Computed values

Calculations on the H-O interstitial pair in Co [Fm-3m] (supercell of 108 sites, pair distance 3.56 Å, 1 shared host neighbour, H with 6 and O with 6 neighbouring Co) with DFT-r2SCAN yield a magnetic moment on the H atom of 0.02 μB and a magnetic moment on the O atom of 0.16 μB.